Calculated properties

[r2SCAN] La2MoO5 in P4/m: net moment = 0.00 μB per atom
[r2SCAN] Ru2PuCa2 in I4/mmm: net moment = 0.67 μB per atom